Relaxed structures from a DFT study of Cd on In's site next to P on In's site in InP (F-43m)

They can include metastable forms and reference structures, such as a clean host or a free molecule. Learned potentials proposed many of the starting structures, and made any amorphous part.

A periodic cell (CdIn126P129, charge -1), relaxed in HSE06:
256
Lattice="-11.8044 11.8044 11.8044 11.8044 -11.8044 11.8044 11.8044 11.8044 -11.8044" pbc="T T T"
In 8.91 11.74 -8.895
P 7.38 7.378 -7.378
P 13.289 7.37 -7.371
P 10.372 10.298 -7.397
P 7.431 13.263 -7.433
In 11.805 5.906 -5.906
In 8.869 8.857 -5.917
In 5.932 11.807 -5.93
P 7.369 4.424 -4.416
P 13.274 4.425 -4.425
P 4.424 7.365 -4.42
P 10.327 7.378 -4.425
P 7.384 10.325 -4.436
In 17.691 2.959 -2.959
In 8.847 5.9 -2.953
In 14.749 5.903 -2.951
In 5.903 8.848 -2.958
In 11.805 8.857 -2.956
In 2.963 11.809 -2.962
In 8.854 11.802 -2.954
In 5.905 14.76 -2.957
In 2.947 5.88 -2.943
In 2.95 17.734 -2.937
P 7.366 1.472 -1.471
P 19.159 1.486 -1.486
P 4.36 4.35 -1.457
P 10.323 4.424 -1.475
P 16.222 4.43 -1.473
P 1.478 7.377 -1.476
P 7.351 7.353 -1.472
P 13.276 7.38 -1.475
P 4.428 10.327 -1.482
P 10.322 10.322 -1.474
P 1.483 13.282 -1.482
P 7.378 13.28 -1.48
P 4.43 16.235 -1.48
P 1.509 19.209 -1.433
In 11.794 -0.001 -0.001
In 17.694 0.014 -0.012
In 8.841 2.943 -0.004
In 14.748 2.95 0
In 5.86 5.854 -0.01
In 11.799 5.901 -0.003
In 8.837 8.837 -0.006
In 2.951 8.853 -0.001
In 0.002 11.81 -0.003
In 5.898 11.806 -0.006
In 11.803 11.803 -0.001
In 2.951 14.766 -0.002
In 0.008 17.727 -0.005
In 2.871 2.865 0.058
P 7.383 -1.477 1.488
P 13.276 -1.474 1.475
P 4.411 1.431 1.497
P 10.327 1.482 1.482
P 16.225 1.476 1.479
P 1.469 4.448 1.476
P 7.365 4.416 1.477
P 13.275 4.425 1.475
P -1.478 7.384 1.479
P 4.426 7.372 1.472
P 10.321 7.373 1.472
P 1.475 10.33 1.474
P 7.37 10.325 1.466
P -1.477 13.28 1.478
P 4.424 13.281 1.471
P 1.477 16.238 1.477
P -1.432 19.2 1.506
P 4.433 19.169 1.492
In 2.898 -0.127 2.884
In 0.066 2.891 2.911
In 5.883 2.93 2.941
In 17.711 2.948 2.949
In 8.844 5.897 2.949
In 5.904 8.848 2.95
In 11.801 8.849 2.949
In 2.95 11.807 2.95
In 8.848 11.8 2.941
In 0 14.763 2.948
In 5.903 14.755 2.948
In -2.934 17.722 2.946
In 0.136 20.717 2.888
In 11.802 -2.952 2.952
In 17.704 -2.956 2.956
In 8.852 -0.001 2.954
In 14.749 0 2.955
In 11.797 2.963 2.962
In -2.949 5.899 2.951
In 2.955 5.906 2.958
In 14.753 5.897 2.951
In -0.002 8.859 2.955
In -2.96 11.811 2.961
In 2.963 17.704 2.963
P 7.388 -4.433 4.433
P 13.283 -4.426 4.424
P 4.434 -1.485 4.431
P 10.333 -1.472 4.43
P 16.232 -1.475 4.427
P 1.51 1.432 4.411
P 7.378 1.481 4.43
P 13.278 1.482 4.431
P -1.46 4.372 4.371
P 4.429 4.424 4.427
P 10.329 4.448 4.446
P 16.237 4.424 4.427
P -4.423 7.374 4.427
P 1.474 7.378 4.429
P 7.382 7.379 4.433
P 13.278 7.371 4.421
P -1.483 10.329 4.43
P 4.423 10.325 4.423
P 10.318 10.327 4.412
P 1.47 13.28 4.425
P 7.376 13.277 4.42
P -1.479 16.231 4.43
P 4.431 16.219 4.435
In 5.903 -5.904 5.903
In 2.962 -2.96 5.899
In 14.759 -2.957 5.908
In 8.855 -2.948 5.903
In 0.002 -0.001 5.889
In 5.899 -0.003 5.896
In 11.805 0.003 5.906
In -2.94 2.94 5.887
In 2.95 2.936 5.888
In 8.851 2.959 5.905
In 14.753 2.962 5.907
In -5.908 5.911 5.909
In -0.005 5.872 5.874
In 5.904 5.901 5.903
In 11.799 5.94 5.934
In -2.967 8.861 5.913
In 2.951 8.852 5.907
In 8.864 8.856 5.909
In 14.734 8.861 5.909
In -5.946 11.833 5.947
In -0.008 11.808 5.902
In 5.899 11.805 5.896
In 11.801 11.791 5.897
In -2.963 14.757 5.904
In 2.945 14.753 5.903
In -5.9 17.701 5.902
P 7.377 -7.378 7.376
P 4.431 -4.431 7.386
P 10.333 -4.421 7.374
P 1.479 -1.477 7.372
P 7.379 -1.472 7.378
P 13.284 -1.473 7.377
P -1.471 1.47 7.375
P 4.431 1.479 7.379
P 10.33 1.481 7.38
P 16.249 1.476 7.357
P -4.419 4.419 7.361
P 1.478 4.419 7.368
P 7.385 4.441 7.389
P 13.283 4.442 7.386
P -7.377 7.389 7.379
P -1.476 7.36 7.356
P 4.434 7.38 7.384
P 10.342 7.435 7.44
P -4.447 10.327 7.386
P 1.469 10.327 7.376
P 7.374 10.331 7.371
P -1.484 13.278 7.379
P 4.419 13.275 7.375
In 8.844 -5.886 8.846
In 2.95 0.001 8.849
In -2.949 5.895 8.848
In 2.951 5.9 8.848
In -0.01 8.843 8.844
In 8.846 11.827 8.836
In -5.93 14.73 8.839
In 11.804 -8.846 8.853
In 11.808 -2.95 8.854
In 5.9 -2.944 8.853
In 8.854 0.003 8.854
In 0.005 2.947 8.851
In 5.906 2.957 8.854
In 11.808 2.96 8.854
In 8.866 5.919 8.864
In -5.927 8.868 8.896
In 5.914 8.859 8.858
In 11.891 8.917 8.894
Cd -8.896 11.736 8.918
In -2.969 11.802 8.855
In 2.944 11.802 8.852
In -0.008 14.754 8.852
P 10.314 -7.353 10.315
P 7.372 -4.416 10.331
P 4.424 -1.471 10.33
P 10.33 -1.474 10.329
P 1.482 1.479 10.331
P 7.38 1.479 10.331
P -1.472 4.421 10.324
P 4.446 4.448 10.332
P 10.335 4.432 10.334
P -4.418 7.366 10.324
P 1.473 7.375 10.323
P 7.437 7.439 10.347
P -1.48 10.323 10.324
P 4.422 10.327 10.327
P 1.47 13.277 10.329
P 13.074 -10.428 10.434
P -7.387 10.298 10.377
P 10.416 10.508 10.415
P 11.028 -11.018 11.062
In 8.824 -8.822 11.781
In 5.89 -5.889 11.803
In 11.788 -5.894 11.794
In 2.947 -2.947 11.806
In 8.85 -2.945 11.808
In 5.901 0.004 11.806
In -2.95 2.95 11.803
In 2.964 2.961 11.803
In 8.858 2.957 11.805
In -5.903 5.91 11.808
In -0.002 5.901 11.803
In 5.937 5.935 11.801
In -2.96 8.852 11.806
In 2.945 8.854 11.802
In -5.919 11.776 11.796
In -8.879 8.925 11.918
In 8.926 8.906 11.863
P 10.387 -10.389 13.124
P -10.462 10.463 13.136
P 7.362 -7.362 13.283
P 4.421 -4.42 13.286
P 1.474 -1.474 13.282
P 7.375 -1.472 13.284
P -1.475 1.475 13.278
P 4.429 1.48 13.283
P -4.425 4.424 13.277
P 1.477 4.428 13.276
P 7.387 4.438 13.28
P -1.474 7.378 13.278
P 4.428 7.382 13.274
P 7.36 10.333 13.273
In 5.899 -2.944 14.767
In 2.953 0 14.764
In 0.009 2.945 14.758
In 5.908 2.959 14.758
In -2.949 5.9 14.753
In 2.955 5.901 14.752
In -5.899 8.841 14.762
P 4.426 -1.473 16.242
P 1.478 1.477 16.234
P 7.363 1.472 16.243
P -1.472 4.427 16.225
P 4.426 4.43 16.227
In 2.977 2.933 17.72
In -2.951 2.951 17.698
In 0.003 5.899 17.705
P 1.468 -1.466 19.154
P -1.475 1.485 19.162
P 4.371 1.462 19.234
P 1.48 4.425 19.171

A periodic cell (CdIn126P129, charge +1), relaxed in DD-r2SCAN (10.3% exact exchange):
256
Lattice="-11.784 11.784 11.784 11.784 -11.784 11.784 11.784 11.784 -11.784" pbc="T T T"
P 13.245 10.312 -10.281
In 8.861 11.803 -8.851
In 11.811 8.849 -8.81
P 7.365 7.367 -7.362
P 10.308 10.313 -7.362
P 7.365 13.249 -7.366
P 13.258 7.354 -7.343
In 11.783 5.885 -5.876
In 17.672 5.892 -5.895
In 8.842 8.842 -5.889
In 5.896 11.783 -5.893
P 13.26 4.412 -4.411
P 4.422 7.37 -4.422
P 10.304 7.359 -4.413
P 7.364 10.313 -4.417
P 4.417 13.253 -4.414
In 11.784 2.942 -2.942
In 2.951 5.9 -2.945
In 8.825 5.881 -2.948
In 14.746 5.876 -2.943
In 5.894 8.839 -2.947
In 11.785 8.839 -2.95
In 2.945 11.773 -2.946
In 8.827 11.799 -2.948
In 5.864 14.757 -2.948
P 7.361 1.474 -1.472
P 13.257 1.473 -1.469
P 4.426 4.429 -1.471
P 10.307 4.416 -1.474
P 16.228 4.396 -1.475
P 1.478 7.367 -1.466
P 7.366 7.366 -1.474
P 13.263 7.358 -1.48
P 4.42 10.308 -1.47
P 10.307 10.319 -1.48
P 1.473 13.248 -1.469
P 7.345 13.278 -1.475
P 4.364 16.257 -1.484
In 5.893 0.015 0.015
In 11.783 0.012 0.012
In 14.742 2.937 -0.002
In 2.943 2.951 -0.012
In 8.835 2.951 0.004
In 0.003 5.889 0.004
In 5.899 5.897 0.004
In 11.787 5.888 -0.011
In 2.957 8.833 0.012
In 8.838 8.844 -0.011
In -0.003 11.773 0.004
In 5.885 11.79 -0.003
In 2.934 14.74 -0.009
P 22.099 1.433 1.434
P 1.462 16.258 1.422
P 4.372 19.154 1.42
P 7.361 -1.472 1.475
P 13.257 -1.469 1.473
P 4.41 1.478 1.478
P 10.31 1.49 1.49
P 16.223 1.463 1.463
P 1.472 4.414 1.477
P 7.37 4.425 1.485
P 13.259 4.415 1.468
P -1.475 7.364 1.476
P 4.437 7.365 1.494
P 10.31 7.363 1.462
P 1.475 10.307 1.476
P 7.363 10.312 1.47
P -1.472 13.255 1.476
P 4.41 13.27 1.465
P 7.355 16.209 1.464
P -1.467 19.159 1.499
In 11.784 -2.943 2.943
In 14.742 -0.002 2.937
In -0.023 2.912 2.912
In 5.888 2.947 2.947
In 17.689 2.94 2.94
In -2.945 5.884 2.944
In 2.944 5.886 2.947
In 8.846 5.899 2.949
In 14.744 5.879 2.928
In -0.001 8.834 2.947
In 11.783 8.838 2.916
In 2.942 11.79 2.939
In 8.825 11.798 2.931
In 5.885 14.738 2.94
In -0.002 14.758 2.922
In 2.937 17.691 2.943
In 2.943 -0.013 2.951
In 8.835 0.004 2.951
In 11.788 2.965 2.965
In 5.914 8.84 2.969
In -2.95 11.781 2.952
In -2.953 17.671 2.959
P 13.26 -4.411 4.412
P 4.426 -1.471 4.429
P 10.307 -1.475 4.416
P 16.228 -1.475 4.396
P 1.472 1.476 4.414
P 7.37 1.485 4.425
P 13.259 1.468 4.415
P -1.47 4.409 4.409
P 4.428 4.426 4.426
P 16.206 4.415 4.415
P -4.419 7.367 4.42
P 1.472 7.362 4.418
P 13.256 7.365 4.396
P -1.471 10.312 4.419
P 4.416 10.312 4.417
P 10.312 10.309 4.399
P 1.472 13.278 4.4
P 7.362 13.263 4.416
P -1.474 16.202 4.423
P 4.411 16.21 4.409
P 10.32 4.462 4.462
P 7.413 7.372 4.466
In 11.783 -5.877 5.885
In 17.672 -5.895 5.893
In 2.951 -2.945 5.9
In 8.825 -2.948 5.881
In 14.746 -2.943 5.876
In 0.003 0.004 5.89
In 5.899 0.004 5.897
In 11.787 -0.011 5.888
In -2.945 2.943 5.884
In 2.944 2.946 5.887
In 8.846 2.949 5.899
In 14.744 2.928 5.879
In -5.879 5.881 5.882
In -0.003 5.884 5.884
In 5.895 5.899 5.9
In 11.845 5.909 5.909
In -2.939 8.836 5.893
In 2.937 8.84 5.889
In 14.692 8.78 5.927
In 8.861 8.898 5.918
In -5.899 11.776 5.902
In 0.001 11.796 5.881
In 5.877 11.797 5.879
In 11.718 11.757 5.929
In -2.952 14.725 5.894
In 2.946 14.735 5.89
P 7.365 -7.363 7.367
P 13.258 -7.343 7.354
P 4.422 -4.423 7.37
P 10.304 -4.413 7.36
P 1.478 -1.466 7.367
P 7.366 -1.475 7.366
P 13.263 -1.48 7.359
P -1.475 1.476 7.364
P 4.437 1.494 7.365
P 10.31 1.462 7.363
P -4.419 4.419 7.368
P 1.472 4.418 7.363
P 13.256 4.396 7.366
P 7.413 4.466 7.372
P -7.348 7.368 7.369
P -1.467 7.364 7.364
P 4.41 7.364 7.364
P -4.413 10.312 7.366
P 1.469 10.318 7.361
P 7.344 10.312 7.365
P -1.473 13.258 7.364
P 4.42 13.26 7.367
P -4.439 16.184 7.366
P 10.48 7.514 7.515
P 13.076 10.135 7.545
In 11.811 -8.81 8.85
In 8.842 -5.889 8.842
In 5.894 -2.947 8.839
In 11.785 -2.95 8.839
In 2.957 0.012 8.833
In 8.838 -0.011 8.844
In -0.001 2.947 8.834
In 11.783 2.916 8.838
In 5.914 2.969 8.841
In -2.939 5.893 8.837
In 2.937 5.889 8.84
In 14.692 5.927 8.78
In -5.872 8.845 8.845
In 0 8.841 8.841
In 5.866 8.837 8.838
P 11.755 8.83 8.83
In 8.89 11.735 8.787
In -2.942 11.788 8.843
In 2.942 11.785 8.837
In -5.923 14.708 8.84
In 5.931 14.696 8.842
In 8.861 5.918 8.898
In -8.881 11.789 8.924
P 13.076 7.545 10.136
P 10.501 10.122 10.123
P 13.245 -10.281 10.312
P 10.308 -7.362 10.314
P 7.364 -4.417 10.313
P 4.42 -1.47 10.308
P 10.307 -1.481 10.319
P 1.475 1.476 10.307
P 7.363 1.47 10.312
P -1.471 4.419 10.313
P 4.416 4.416 10.312
P 10.312 4.399 10.309
P -4.413 7.366 10.312
P 1.469 7.36 10.318
P 7.344 7.365 10.312
P -7.357 10.31 10.31
P -1.47 10.318 10.318
P 4.415 10.313 10.314
P 7.433 13.204 10.302
In 8.89 8.787 11.735
In 8.861 -8.852 11.804
In 5.896 -5.894 11.783
In 2.945 -2.946 11.774
In 8.827 -2.949 11.799
In -0.003 0.004 11.773
In 5.885 -0.003 11.79
In 2.942 2.939 11.79
In 8.825 2.931 11.798
In -2.95 2.952 11.781
In -5.899 5.902 11.776
In 0.001 5.881 11.797
In 5.877 5.879 11.797
In 11.718 5.929 11.758
In -2.942 8.843 11.788
In 2.942 8.836 11.785
In -8.881 8.924 11.789
Cd -11.734 11.765 11.765
In 5.916 11.773 11.773
P 7.365 -7.367 13.249
P 1.473 -1.47 13.248
P 7.433 10.302 13.204
P 4.417 -4.415 13.253
P 7.345 -1.475 13.278
P -1.472 1.475 13.255
P 4.41 1.465 13.27
P 1.472 4.4 13.278
P 7.362 4.415 13.264
P -1.472 7.364 13.258
P 4.42 7.367 13.26
In 2.934 -0.009 14.74
In 5.885 2.94 14.738
In -2.952 5.894 14.725
In 2.946 5.889 14.736
In -5.923 8.84 14.708
In 5.931 8.841 14.697
In 5.864 -2.949 14.758
In -0.002 2.922 14.759
P 7.355 1.464 16.209
P -1.474 4.422 16.202
P 4.411 4.408 16.21
P -4.439 7.366 16.184
P 4.364 -1.484 16.257
P 1.462 1.422 16.258
In 2.937 2.942 17.692
In -2.953 2.959 17.671
P 4.372 1.42 19.154
P -1.467 1.499 19.16

A periodic cell (CdIn126P129, net moment 1 μB), relaxed in DD-r2SCAN (10.3% exact exchange):
256
Lattice="-11.784 11.784 11.784 11.784 -11.784 11.784 11.784 11.784 -11.784" pbc="T T T"
In 11.823 8.839 -8.84
P 7.363 7.364 -7.364
P 13.267 7.355 -7.355
P 10.33 10.302 -7.373
P 7.414 13.243 -7.415
In 11.78 5.888 -5.888
In 8.839 8.837 -5.896
In 5.917 11.782 -5.917
In 8.846 14.72 -5.902
P 7.358 4.417 -4.409
P 13.254 4.415 -4.415
P 4.41 7.346 -4.41
P 10.309 7.367 -4.418
P 7.365 10.306 -4.422
In 17.648 2.964 -2.964
In 2.958 11.788 -2.958
In 5.894 14.733 -2.953
In 2.937 5.864 -2.934
In 8.832 5.89 -2.946
In 14.722 5.895 -2.945
In 5.887 8.827 -2.949
In 11.781 8.84 -2.945
In 8.836 11.78 -2.944
In 2.948 17.693 -2.947
P 7.359 1.471 -1.471
P 19.112 1.487 -1.486
P 4.355 4.34 -1.457
P 10.307 4.418 -1.473
P 16.193 4.423 -1.468
P 7.337 7.338 -1.469
P 1.476 7.366 -1.475
P 13.253 7.368 -1.471
P 4.419 10.309 -1.479
P 10.303 10.304 -1.469
P 1.479 13.257 -1.48
P 7.363 13.258 -1.477
P 4.421 16.208 -1.479
P 1.485 19.166 -1.453
In 11.775 -0.005 0.003
In 17.653 0.006 -0.005
In 2.862 2.862 0.037
In 8.832 2.939 -0.004
In 14.718 2.944 0
In 5.85 5.844 -0.006
In 11.779 5.89 -0.002
In 2.947 8.84 0
In 8.82 8.821 -0.005
In 0.005 11.788 0.001
In 5.888 11.784 -0.006
In 11.786 11.779 0
In 2.947 14.734 -0.006
In 0.009 17.68 -0.005
P 22.167 1.383 1.271
P 7.38 -1.475 1.485
P 13.252 -1.478 1.478
P 19.132 -1.466 1.467
P 4.418 1.448 1.473
P 10.313 1.481 1.479
P 16.194 1.474 1.477
P 1.467 4.434 1.468
P 7.36 4.414 1.473
P 13.252 4.419 1.473
P 19.161 4.405 1.47
P -1.476 7.372 1.477
P 4.418 7.359 1.47
P 10.304 7.361 1.47
P 1.477 10.312 1.476
P 7.356 10.307 1.464
P -1.476 13.254 1.475
P 4.416 13.257 1.469
P 1.473 16.203 1.473
P 4.433 19.128 1.492
P -1.452 19.158 1.48
In 2.958 -0.031 2.944
In 20.666 -0.043 2.897
In 0.041 2.896 2.889
In 5.885 2.939 2.939
In 17.679 2.939 2.943
In -2.941 5.887 2.943
In 8.833 5.892 2.947
In 14.729 5.887 2.946
In 5.894 8.833 2.946
In 11.782 8.833 2.942
In 8.832 11.78 2.932
In -0.004 14.731 2.944
In 5.89 14.728 2.941
In -2.943 17.682 2.944
In 11.784 -2.956 2.956
In 17.668 -2.953 2.952
In 8.844 0.002 2.952
In 14.721 -0.002 2.951
In 11.778 2.96 2.959
In 2.95 5.896 2.952
In 0 8.845 2.95
In -2.957 11.79 2.956
In 2.951 11.785 2.951
In 2.952 17.666 2.952
P 7.373 -4.423 4.423
P 13.257 -4.432 4.43
P 4.433 -1.484 4.429
P 10.318 -1.47 4.423
P 16.201 -1.475 4.421
P 1.481 1.453 4.409
P 7.366 1.479 4.421
P 13.255 1.479 4.423
P -1.462 4.363 4.365
P 4.422 4.418 4.419
P 10.313 4.443 4.441
P 16.211 4.416 4.416
P -4.415 7.358 4.415
P 1.472 7.364 4.419
P 7.37 7.37 4.429
P 13.256 7.361 4.414
P -1.479 10.311 4.421
P 4.426 10.308 4.425
P 10.3 10.309 4.402
P 1.468 13.255 4.417
P 7.361 13.251 4.411
P -1.477 16.204 4.419
P 4.42 16.193 4.424
In 5.887 -5.888 5.887
In 14.731 -2.956 5.899
In 2.951 -2.949 5.897
In 8.842 -2.943 5.891
In 0.002 -0.001 5.895
In 5.899 0.002 5.896
In 11.786 0.003 5.896
In 2.946 2.944 5.886
In 8.838 2.955 5.896
In 14.731 2.953 5.892
In -5.896 5.899 5.896
In -0.001 5.862 5.863
In 5.895 5.894 5.895
In 11.782 5.93 5.923
In -2.957 8.841 5.896
In 2.948 8.837 5.897
In 8.852 8.843 5.9
In 14.71 8.847 5.898
In -5.935 11.809 5.936
In -0.008 11.786 5.892
In 5.902 11.782 5.9
In 11.79 11.762 5.875
In -2.959 14.73 5.893
In 2.938 14.726 5.89
In -5.894 17.667 5.895
P 16.221 1.472 7.344
P -4.412 4.413 7.35
P -1.472 7.345 7.34
P 4.42 -4.421 7.371
P 10.318 -4.414 7.361
P 1.475 -1.473 7.366
P 7.37 -1.473 7.369
P 13.261 -1.472 7.365
P -1.471 1.469 7.366
P 4.421 1.477 7.364
P 10.311 1.477 7.366
P 1.475 4.415 7.36
P 7.372 4.433 7.376
P 13.258 4.429 7.369
P -7.364 7.376 7.364
P 4.43 7.371 7.372
P 10.322 7.421 7.429
P -4.431 10.31 7.366
P 1.466 10.308 7.362
P 7.39 10.319 7.388
P -7.418 13.242 7.419
P 4.41 13.25 7.361
P -1.48 13.257 7.364
In 8.817 -5.863 8.82
In 5.887 -2.938 8.84
In 11.787 -2.942 8.839
In 2.947 0.004 8.839
In 8.841 0.003 8.841
In 0.005 2.943 8.84
In 11.787 2.95 8.837
In 5.894 2.954 8.84
In -2.942 5.885 8.831
In 2.949 5.894 8.836
In 8.849 5.906 8.849
In -0.009 8.826 8.826
In 5.904 8.846 8.847
In -2.958 11.781 8.837
In 2.935 11.781 8.836
In 8.837 11.855 8.828
In -5.915 14.704 8.821
In -0.008 14.727 8.838
In 11.721 -8.849 8.854
In -5.903 8.85 8.863
In 11.855 8.914 8.865
Cd -8.892 11.743 8.902
P 10.291 -7.324 10.298
P 7.357 -4.409 10.316
P 4.417 -1.469 10.314
P 10.314 -1.47 10.314
P 1.48 1.477 10.315
P 7.365 1.476 10.312
P -1.47 4.415 10.307
P 4.44 4.443 10.315
P 10.315 4.421 10.315
P -4.409 7.355 10.304
P 1.47 7.363 10.305
P 7.427 7.427 10.329
P -7.359 10.302 10.331
P -1.475 10.305 10.304
P 4.411 10.309 10.309
P 1.466 13.252 10.313
P 13.007 -10.435 10.437
P 10.422 10.543 10.418
P 11.699 -11.686 11.732
In 8.818 -8.816 11.719
In 5.893 -5.894 11.785
In 11.777 -5.874 11.781
In 2.948 -2.949 11.787
In 8.835 -2.937 11.788
In 5.891 0.004 11.787
In -2.942 2.942 11.782
In 8.84 2.947 11.786
In 2.961 2.958 11.784
In -5.881 5.888 11.782
In 0 5.889 11.782
In 5.926 5.926 11.784
In -8.792 8.84 11.797
In -2.947 8.834 11.782
In 2.937 8.837 11.783
In 8.902 8.907 11.827
In -5.889 11.753 11.775
P -10.302 10.311 13.242
P 4.423 -4.422 13.262
P 1.476 -1.475 13.258
P 7.361 -1.47 13.261
P -1.471 1.47 13.254
P 4.421 1.477 13.259
P -4.413 4.412 13.258
P 1.475 4.42 13.254
P 7.369 4.425 13.257
P -1.469 7.364 13.256
P 4.418 7.369 13.253
In 5.889 -2.941 14.74
In 2.949 -0.001 14.736
In 0.008 2.94 14.728
In 5.892 2.95 14.737
In -2.942 5.892 14.727
In 2.948 5.889 14.73
In -5.88 8.831 14.731
P 4.418 -1.471 16.213
P 1.476 1.475 16.204
P 7.348 1.468 16.217
P -1.466 4.42 16.196
P 4.412 4.419 16.206
In 2.967 2.922 17.696
In -2.958 2.958 17.652
In 0.006 5.869 17.694
P 1.47 -1.456 19.127
P -1.479 1.482 19.109
P -4.425 4.423 19.143
P 1.464 4.378 19.176
